Relaxed structures from a DFT study of RhCl(PF3)2 adsorbed on Rh(111) precovered with 15.9 Zn per nm²

They can include metastable forms and reference structures, such as a clean host or a free molecule. Learned potentials proposed many of the starting structures, and made any amorphous part.

A slab (ClF6P2Rh101Zn25), relaxed in rev-vdW-DF2 with the first 50 atoms held:
135
Lattice="13.4753 0 0 -6.7377 11.67 0 0 0 27.5" pbc="T T F"
Rh 0 1.556 6
Rh 2.695 1.556 6
Rh 5.39 1.556 6
Rh 8.085 1.556 6
Rh 10.78 1.556 6
Rh -1.347 3.89 6
Rh 1.348 3.89 6
Rh 4.043 3.89 6
Rh 6.738 3.89 6
Rh 9.433 3.89 6
Rh -2.695 6.224 6
Rh 0 6.224 6
Rh 2.695 6.224 6
Rh 5.39 6.224 6
Rh 8.085 6.224 6
Rh -4.043 8.558 6
Rh -1.347 8.558 6
Rh 1.348 8.558 6
Rh 4.043 8.558 6
Rh 6.738 8.558 6
Rh -5.39 10.892 6
Rh -2.695 10.892 6
Rh 0 10.892 6
Rh 2.695 10.892 6
Rh 5.39 10.892 6
Rh 1.348 0.778 8.2
Rh 4.043 0.778 8.2
Rh 6.738 0.778 8.2
Rh 9.433 0.778 8.2
Rh 12.128 0.778 8.2
Rh 0 3.112 8.2
Rh 2.695 3.112 8.2
Rh 5.39 3.112 8.2
Rh 8.085 3.112 8.2
Rh 10.78 3.112 8.2
Rh -1.347 5.446 8.2
Rh 1.348 5.446 8.2
Rh 4.043 5.446 8.2
Rh 6.738 5.446 8.2
Rh 9.433 5.446 8.2
Rh -2.695 7.78 8.2
Rh 0 7.78 8.2
Rh 2.695 7.78 8.2
Rh 5.39 7.78 8.2
Rh 8.085 7.78 8.2
Rh -4.043 10.114 8.2
Rh -1.347 10.114 8.2
Rh 1.348 10.114 8.2
Rh 4.043 10.114 8.2
Rh 6.738 10.114 8.2
Rh 0.002 0 10.358
Rh 10.782 0 10.357
Rh -1.346 2.337 10.355
Rh 1.348 2.333 10.358
Rh 4.046 2.33 10.382
Rh 6.737 2.33 10.381
Rh 9.435 2.334 10.358
Rh 0.004 4.666 10.357
Rh 2.703 4.665 10.37
Rh 5.392 4.662 10.38
Rh 8.081 4.665 10.37
Rh 10.779 4.666 10.356
Rh -4.039 7.001 10.361
Rh -1.346 7.015 10.376
Rh 1.347 7.001 10.359
Rh 4.045 7 10.363
Rh 6.739 7 10.364
Rh -5.387 9.335 10.364
Rh -2.692 9.338 10.377
Rh 0 9.338 10.378
Rh 2.696 9.335 10.362
Rh 5.392 9.333 10.363
Rh -4.033 11.667 10.383
Rh -1.345 11.666 10.392
Rh 1.341 11.667 10.382
Rh -0.011 1.561 12.564
Rh 2.677 1.563 12.582
Rh 5.386 1.561 12.601
Rh 8.095 1.563 12.581
Rh 10.783 1.562 12.563
Rh -1.352 3.894 12.571
Rh 1.334 3.897 12.563
Rh 4.044 3.89 12.62
Rh 6.727 3.891 12.621
Rh 9.437 3.898 12.564
Rh -2.701 6.221 12.567
Rh -0.003 6.221 12.566
Rh 2.691 6.227 12.574
Rh 5.386 6.228 12.574
Rh 8.081 6.227 12.575
Rh -4.052 8.554 12.573
Rh -1.353 8.56 12.622
Rh 1.348 8.555 12.572
Rh 4.04 8.559 12.58
Rh 6.731 8.559 12.58
Rh -5.406 10.893 12.566
Rh -2.704 10.893 12.642
Rh -0.001 10.893 12.64
Rh 2.702 10.894 12.564
Rh 5.386 10.894 12.576
Zn 1.284 0.775 14.701
Zn 3.929 0.814 14.714
Zn 6.842 0.813 14.712
Zn 9.488 0.774 14.7
Zn 12.124 0.785 14.72
Zn -0.016 3.119 14.716
Zn 2.649 3.143 14.693
Zn 8.123 3.143 14.693
Zn 10.787 3.119 14.716
Zn -1.351 5.446 14.716
Zn 1.34 5.448 14.716
Zn 9.432 5.448 14.718
Zn 4.037 5.473 14.714
Zn 6.734 5.473 14.715
Zn -2.721 7.745 14.704
Zn 0.018 7.744 14.702
Zn 2.699 7.772 14.727
Zn 5.385 7.783 14.726
Zn 8.072 7.773 14.728
Zn -4.118 10.086 14.695
Zn 1.415 10.086 14.694
Zn 4.057 10.109 14.725
Zn 6.714 10.11 14.726
Zn 5.385 3.13 14.85
Zn -1.352 10.118 14.778
Rh 5.388 1.354 16.714
Cl -1.347 10.453 17.078
F 2.805 3.239 17.66
F 7.964 3.245 17.658
P 3.665 1.919 17.945
P 7.11 1.922 17.944
F 2.429 0.929 18.105
F 8.35 0.936 18.099
F 3.887 2.193 19.488
F 6.89 2.192 19.488

A slab (ClF6P2Rh101Zn25), relaxed in rev-vdW-DF2 with the first 50 atoms held:
135
Lattice="13.4753 0 0 -6.7377 11.67 0 0 0 27.5" pbc="T T F"
Rh 0 1.556 6
Rh 2.695 1.556 6
Rh 5.39 1.556 6
Rh 8.085 1.556 6
Rh 10.78 1.556 6
Rh -1.347 3.89 6
Rh 1.348 3.89 6
Rh 4.043 3.89 6
Rh 6.738 3.89 6
Rh 9.433 3.89 6
Rh -2.695 6.224 6
Rh 0 6.224 6
Rh 2.695 6.224 6
Rh 5.39 6.224 6
Rh 8.085 6.224 6
Rh -4.043 8.558 6
Rh -1.347 8.558 6
Rh 1.348 8.558 6
Rh 4.043 8.558 6
Rh 6.738 8.558 6
Rh -5.39 10.892 6
Rh -2.695 10.892 6
Rh 0 10.892 6
Rh 2.695 10.892 6
Rh 5.39 10.892 6
Rh 1.348 0.778 8.2
Rh 4.043 0.778 8.2
Rh 6.738 0.778 8.2
Rh 9.433 0.778 8.2
Rh 12.128 0.778 8.2
Rh 0 3.112 8.2
Rh 2.695 3.112 8.2
Rh 5.39 3.112 8.2
Rh 8.085 3.112 8.2
Rh 10.78 3.112 8.2
Rh -1.347 5.446 8.2
Rh 1.348 5.446 8.2
Rh 4.043 5.446 8.2
Rh 6.738 5.446 8.2
Rh 9.433 5.446 8.2
Rh -2.695 7.78 8.2
Rh 0 7.78 8.2
Rh 2.695 7.78 8.2
Rh 5.39 7.78 8.2
Rh 8.085 7.78 8.2
Rh -4.043 10.114 8.2
Rh -1.347 10.114 8.2
Rh 1.348 10.114 8.2
Rh 4.043 10.114 8.2
Rh 6.738 10.114 8.2
Rh 10.783 0 10.358
Rh -1.343 2.331 10.356
Rh 1.349 2.336 10.357
Rh 4.043 2.331 10.36
Rh 6.738 2.332 10.364
Rh 9.434 2.333 10.358
Rh -2.693 4.667 10.358
Rh 0.001 4.666 10.358
Rh 2.698 4.673 10.37
Rh 5.391 4.668 10.363
Rh 8.086 4.668 10.364
Rh -4.04 7.003 10.364
Rh -1.343 7.01 10.383
Rh 1.348 7.004 10.38
Rh 4.04 7.003 10.379
Rh 6.739 7.001 10.363
Rh -5.387 9.337 10.36
Rh -2.69 9.335 10.377
Rh -0.002 9.337 10.394
Rh 2.693 9.334 10.38
Rh 5.387 9.331 10.37
Rh -4.03 11.663 10.377
Rh -1.344 11.666 10.377
Rh 1.343 11.663 10.383
Rh 6.737 11.668 10.357
Rh -0.003 1.557 12.572
Rh 2.686 1.562 12.566
Rh 5.383 1.565 12.573
Rh 8.086 1.57 12.566
Rh 10.782 1.564 12.564
Rh -1.353 3.885 12.564
Rh 1.342 3.882 12.563
Rh 4.039 3.892 12.573
Rh 6.733 3.895 12.58
Rh 9.428 3.893 12.577
Rh -2.707 6.216 12.566
Rh -0.007 6.212 12.581
Rh 2.692 6.233 12.619
Rh 5.387 6.226 12.573
Rh 8.078 6.226 12.58
Rh -4.054 8.559 12.572
Rh -1.356 8.558 12.641
Rh 1.345 8.56 12.6
Rh 4.033 8.556 12.62
Rh 6.734 8.56 12.573
Rh -5.4 10.896 12.566
Rh -2.7 10.895 12.622
Rh -0.004 10.899 12.641
Rh 2.702 10.904 12.581
Rh 5.394 10.9 12.563
Zn 1.342 0.781 14.716
Zn 4.016 0.819 14.703
Zn 9.453 0.834 14.701
Zn 12.133 0.788 14.716
Zn 6.742 0.857 14.696
Zn -0.006 3.102 14.716
Zn 2.688 3.112 14.717
Zn 5.381 3.127 14.727
Zn 8.084 3.135 14.727
Zn 10.78 3.112 14.721
Zn -1.387 5.4 14.7
Zn 1.347 5.398 14.693
Zn 4.059 5.435 14.714
Zn 6.733 5.448 14.726
Zn 9.412 5.436 14.726
Zn -2.761 7.737 14.695
Zn -0.031 7.673 14.713
Zn 5.408 7.771 14.713
Zn 8.068 7.781 14.727
Zn -4.091 10.116 14.703
Zn 4.084 10.138 14.693
Zn 6.734 10.12 14.716
Zn 1.425 10.193 14.713
Zn 2.705 7.773 14.848
Zn -1.352 10.116 14.777
Rh 1.168 8.66 16.713
Cl -1.059 9.949 17.077
F 1.502 5.481 17.657
F 4.098 9.938 17.656
P 0.791 6.886 17.944
P 2.526 9.861 17.945
F -0.686 6.314 18.1
F 2.295 11.427 18.108
F 1.137 6.939 19.487
F 2.654 9.528 19.487

A slab (ClF6P2Rh101Zn25), relaxed in rev-vdW-DF2 with the first 50 atoms held:
135
Lattice="13.4753 0 0 -6.7377 11.67 0 0 0 27.5" pbc="T T F"
Rh 0 1.556 6
Rh 2.695 1.556 6
Rh 5.39 1.556 6
Rh 8.085 1.556 6
Rh 10.78 1.556 6
Rh -1.347 3.89 6
Rh 1.348 3.89 6
Rh 4.043 3.89 6
Rh 6.738 3.89 6
Rh 9.433 3.89 6
Rh -2.695 6.224 6
Rh 0 6.224 6
Rh 2.695 6.224 6
Rh 5.39 6.224 6
Rh 8.085 6.224 6
Rh -4.043 8.558 6
Rh -1.347 8.558 6
Rh 1.348 8.558 6
Rh 4.043 8.558 6
Rh 6.738 8.558 6
Rh -5.39 10.892 6
Rh -2.695 10.892 6
Rh 0 10.892 6
Rh 2.695 10.892 6
Rh 5.39 10.892 6
Rh 1.348 0.778 8.2
Rh 4.043 0.778 8.2
Rh 6.738 0.778 8.2
Rh 9.433 0.778 8.2
Rh 12.128 0.778 8.2
Rh 0 3.112 8.2
Rh 2.695 3.112 8.2
Rh 5.39 3.112 8.2
Rh 8.085 3.112 8.2
Rh 10.78 3.112 8.2
Rh -1.347 5.446 8.2
Rh 1.348 5.446 8.2
Rh 4.043 5.446 8.2
Rh 6.738 5.446 8.2
Rh 9.433 5.446 8.2
Rh -2.695 7.78 8.2
Rh 0 7.78 8.2
Rh 2.695 7.78 8.2
Rh 5.39 7.78 8.2
Rh 8.085 7.78 8.2
Rh -4.043 10.114 8.2
Rh -1.347 10.114 8.2
Rh 1.348 10.114 8.2
Rh 4.043 10.114 8.2
Rh 6.738 10.114 8.2
Rh 8.087 0 10.357
Rh 10.782 -0.001 10.358
Rh -1.347 2.333 10.357
Rh 1.351 2.33 10.382
Rh 4.042 2.33 10.381
Rh 6.74 2.334 10.358
Rh 9.434 2.337 10.355
Rh -2.691 4.666 10.357
Rh 0.008 4.665 10.369
Rh 2.697 4.662 10.38
Rh 5.385 4.665 10.37
Rh 8.084 4.666 10.357
Rh -4.041 7.015 10.376
Rh -1.348 7.001 10.359
Rh 1.349 7 10.363
Rh 4.044 7 10.364
Rh 6.742 7.001 10.361
Rh -5.387 9.338 10.377
Rh -2.696 9.338 10.378
Rh 0 9.334 10.362
Rh 2.697 9.333 10.363
Rh 5.393 9.335 10.364
Rh -6.728 11.667 10.383
Rh -4.041 11.666 10.392
Rh -1.354 11.667 10.382
Rh -0.019 1.563 12.582
Rh 2.691 1.561 12.601
Rh 5.4 1.563 12.582
Rh 8.088 1.562 12.563
Rh 10.769 1.561 12.564
Rh -1.361 3.897 12.563
Rh 1.349 3.89 12.62
Rh 4.032 3.89 12.621
Rh 6.742 3.898 12.564
Rh 9.428 3.894 12.571
Rh -2.698 6.221 12.566
Rh -0.004 6.227 12.574
Rh 2.691 6.228 12.574
Rh 5.385 6.227 12.575
Rh 8.08 6.221 12.567
Rh -4.048 8.56 12.622
Rh -1.347 8.555 12.572
Rh 1.345 8.559 12.58
Rh 4.036 8.559 12.58
Rh 6.728 8.554 12.573
Rh -5.399 10.893 12.642
Rh -2.696 10.894 12.64
Rh 0.007 10.894 12.564
Rh 2.691 10.894 12.576
Rh 5.374 10.893 12.566
Zn 1.234 0.813 14.713
Zn 4.146 0.813 14.713
Zn 6.793 0.774 14.7
Zn 9.428 0.785 14.72
Zn 12.064 0.775 14.701
Zn -0.046 3.143 14.693
Zn 5.428 3.143 14.693
Zn 8.093 3.119 14.715
Zn 10.765 3.119 14.716
Zn -1.355 5.447 14.716
Zn 6.737 5.448 14.717
Zn 9.429 5.446 14.716
Zn 1.341 5.473 14.714
Zn 4.039 5.473 14.715
Zn -2.677 7.744 14.702
Zn 8.059 7.745 14.704
Zn 0.004 7.772 14.727
Zn 2.69 7.783 14.726
Zn 5.377 7.773 14.728
Zn -1.281 10.086 14.694
Zn 1.362 10.109 14.725
Zn 4.019 10.11 14.726
Zn 6.662 10.086 14.695
Zn 2.689 3.131 14.849
Zn -4.047 10.117 14.778
Rh 2.69 1.355 16.714
Cl -4.042 10.454 17.078
F 5.272 3.244 17.646
F 0.105 3.236 17.665
P 0.964 1.915 17.945
P 4.41 1.928 17.944
F -0.272 0.924 18.098
F 5.644 0.938 18.115
F 1.185 2.182 19.489
F 4.186 2.219 19.483

A slab (ClF6P2Rh101Zn25), relaxed in rev-vdW-DF2 with the first 50 atoms held:
135
Lattice="13.4753 0 0 -6.7377 11.67 0 0 0 27.5" pbc="T T F"
Rh 0 1.556 6
Rh 2.695 1.556 6
Rh 5.39 1.556 6
Rh 8.085 1.556 6
Rh 10.78 1.556 6
Rh -1.347 3.89 6
Rh 1.348 3.89 6
Rh 4.043 3.89 6
Rh 6.738 3.89 6
Rh 9.433 3.89 6
Rh -2.695 6.224 6
Rh 0 6.224 6
Rh 2.695 6.224 6
Rh 5.39 6.224 6
Rh 8.085 6.224 6
Rh -4.043 8.558 6
Rh -1.347 8.558 6
Rh 1.348 8.558 6
Rh 4.043 8.558 6
Rh 6.738 8.558 6
Rh -5.39 10.892 6
Rh -2.695 10.892 6
Rh 0 10.892 6
Rh 2.695 10.892 6
Rh 5.39 10.892 6
Rh 1.348 0.778 8.2
Rh 4.043 0.778 8.2
Rh 6.738 0.778 8.2
Rh 9.433 0.778 8.2
Rh 12.128 0.778 8.2
Rh 0 3.112 8.2
Rh 2.695 3.112 8.2
Rh 5.39 3.112 8.2
Rh 8.085 3.112 8.2
Rh 10.78 3.112 8.2
Rh -1.347 5.446 8.2
Rh 1.348 5.446 8.2
Rh 4.043 5.446 8.2
Rh 6.738 5.446 8.2
Rh 9.433 5.446 8.2
Rh -2.695 7.78 8.2
Rh 0 7.78 8.2
Rh 2.695 7.78 8.2
Rh 5.39 7.78 8.2
Rh 8.085 7.78 8.2
Rh -4.043 10.114 8.2
Rh -1.347 10.114 8.2
Rh 1.348 10.114 8.2
Rh 4.043 10.114 8.2
Rh 6.738 10.114 8.2
Rh 5.395 0 10.36
Rh 8.088 0.002 10.366
Rh 1.349 2.332 10.365
Rh 4.045 2.334 10.353
Rh 6.743 2.331 10.373
Rh 9.432 2.331 10.367
Rh 12.13 2.328 10.371
Rh -2.693 4.667 10.364
Rh 0 4.665 10.364
Rh 2.699 4.666 10.354
Rh 5.392 4.666 10.353
Rh 8.088 4.664 10.36
Rh -4.042 7.003 10.364
Rh -1.346 7.001 10.364
Rh 1.35 7.004 10.364
Rh 4.045 7.002 10.365
Rh 6.739 7.013 10.377
Rh -2.695 9.335 10.364
Rh 0.002 9.335 10.365
Rh 2.701 9.338 10.371
Rh 5.392 9.339 10.384
Rh 8.083 9.337 10.38
Rh -4.052 11.663 10.378
Rh 4.048 11.667 10.386
Rh 6.736 11.667 10.384
Rh 0 1.566 12.591
Rh 2.702 1.567 12.562
Rh 5.385 1.561 12.572
Rh 8.088 1.554 12.612
Rh 10.767 1.564 12.585
Rh -1.348 3.898 12.577
Rh 1.35 3.897 12.568
Rh 4.041 3.891 12.571
Rh 6.731 3.893 12.572
Rh 9.422 3.896 12.574
Rh -2.7 6.228 12.58
Rh -0.005 6.227 12.578
Rh 2.69 6.218 12.568
Rh 5.384 6.213 12.562
Rh 8.082 6.221 12.568
Rh -4.045 8.559 12.578
Rh -1.353 8.56 12.58
Rh 1.341 8.554 12.577
Rh 4.034 8.553 12.591
Rh 6.731 8.561 12.633
Rh -5.396 10.897 12.633
Rh -2.694 10.897 12.568
Rh -0.01 10.898 12.574
Rh 2.682 10.9 12.584
Rh 5.38 10.898 12.635
Zn 1.401 0.833 14.699
Zn 4.047 0.784 14.719
Zn 6.708 0.79 14.715
Zn 12.162 0.888 14.702
Zn 2.709 3.126 14.721
Zn 5.386 3.115 14.72
Zn 8.06 3.132 14.715
Zn 0.032 3.166 14.711
Zn 10.765 3.168 14.685
Zn 1.345 5.448 14.723
Zn 4.037 5.427 14.721
Zn 6.734 5.44 14.719
Zn -1.349 5.462 14.725
Zn 9.426 5.452 14.723
Zn 2.664 7.725 14.712
Zn 5.369 7.706 14.699
Zn 8.11 7.743 14.707
Zn -2.694 7.779 14.729
Zn -0.015 7.774 14.725
Zn 3.963 10.029 14.701
Zn -3.998 10.112 14.707
Zn -1.356 10.117 14.723
Zn 1.292 10.099 14.685
Zn 9.413 0.79 14.81
Zn 6.744 10.111 14.779
Rh 4.194 11.581 16.697
Cl 6.422 10.283 17.079
F 10.579 3.078 17.677
F 1.256 10.37 17.697
P 11.312 1.681 17.935
P 2.836 10.386 17.939
F -0.691 2.268 18.074
F 3.021 8.811 18.06
F 10.994 1.603 19.484
F 2.772 10.688 19.491
